Computed values

CuFeO(AsO4) (C2/c) by r²SCAN+rVV10 -> largest atomic magnetic moment 3.89 Bohr magnetons, saturation magnetization 0.00 T, energetic preference for ferromagnetism over the lowest-lying alternative ordering -76.2 meV per magnetic atom
NiAcLaO4 (Cmc21) by DFT (r2SCAN) -> largest atomic magnetic moment 1.59 Bohr magnetons, saturation magnetization 0.00 T, energetic preference for ferromagnetism over the lowest-lying alternative ordering -3 meV per magnetic atom
GaNaK2As2 (Ibam) by DFT (r2SCAN) -> magnetic moment per atom 0.00 Bohr magnetons per atom
cobalt metaborate (C2/c) by DFT (r2SCAN) -> largest atomic magnetic moment 2.58 Bohr magnetons, saturation magnetization 0.00 T, energetic preference for ferromagnetism over the lowest-lying alternative ordering -28 meV per magnetic atom
RuMnCl6 (C2) by r²SCAN+rVV10 (remark: the magnetic order is undecided) -> magnetic moment per atom 0.38 Bohr magnetons per atom
orthorhombic lithium gallium disulfide, start: HSE06 by G₀W₀@HSE06 -> lowest direct HSE06+G0W0 bandgap 5.11 eV, excess of the smallest direct quasiparticle bandgap over the fundamental one in one-shot GW from HSE06 0.00 eV [measured: band gap 4.15 eV]
BiLuF6 (Pmc21) by DFT (r2SCAN) -> calculated density 8.05 g/cm³, energy relative to competing phases 12 meV per atom, atomization energy per atom 4.98 eV/atom
PdNaK (P63/mmc) by DFT (r2SCAN) -> magnetic moment per atom 0.00 Bohr magnetons per atom
vanadium aluminium carbide MAX phase by DFT (r2SCAN) -> magnetic moment per atom 0.00 Bohr magnetons per atom
caesium hexafluorobismuthate (R-3) by PBE0 -> calculated direct gap E_g^dir 6.79 eV, calculated density 3.06 g/cm³, energy relative to competing phases -136 meV per atom
La4O4Te3I4 (P2) by r²SCAN+rVV10 -> E_form -2.44 eV/atom
Au4K3Te4 (P-6m2) by DFT (r2SCAN) -> calculated density 6.22 g/cm³, energy relative to competing phases 41 meV per atom, electronic density of states at the Fermi level N(E_F) 0.14 per eV per atom
AlNbBr8 (Cmcm) by r²SCAN+D4 -> magnetic moment per atom 0.00 Bohr magnetons per atom
Ni2AlO5B (Pbam) by hybrid DFT (HSE06) -> lowering of the HSE06 energy gap when all spins are set parallel 0.46 eV, FM-state bandgap (HSE06) 4.35 eV
TcTiO4 (P-421m) by DFT (r2SCAN) -> calculated direct gap E_g^dir 1.04 eV
Cu2RuH6 (Fm-3m) by DFT (r2SCAN) -> calculated density 6.34 g/cm³, energy relative to competing phases 358 meV per atom, atomization energy per atom 2.76 eV/atom, electronic density of states at the Fermi level N(E_F) 0.42 per eV per atom
Hf2Ba3O7 (I4/mmm), spin-restricted by hybrid DFT (HSE06) -> volume per atom 15.8 Å3/atom
thallium bismuth ditelluride (R-3m) by rev-vdW-DF2 -> volume per atom 35.2 Å3/atom
FeWB (Pnma), spin-restricted by DFT (r2SCAN) -> E_form -0.19 eV/atom
Li3Ni2In3O8 (F222), ion: Li, by: vacancy by the learned potential PET-OMat (on structures that it relaxed and DFT didn't) -> Li vacancy migration barrier from a machine-learned potential 1.00 eV, MLIP migration energy for three-dimensional vacancy-mediated Li diffusion 1.00 eV
AuCuLa2Se4 (P21212) by hybrid DFT (HSE06) -> calculated band gap E_g 1.75 eV
SbAsS2F2 (Pmc21) by hybrid DFT (HSE06) -> calculated band gap E_g 2.37 eV
VLaNaO4 (P4/nmm) by r²SCANh -> largest atomic magnetic moment 0.69 Bohr magnetons, saturation magnetization 0.00 T, energetic preference for ferromagnetism over the lowest-lying alternative ordering -54 meV per magnetic atom
CdSc3N (Pm-3m) by DFT (r2SCAN) -> magnetic moment per atom 0.00 Bohr magnetons per atom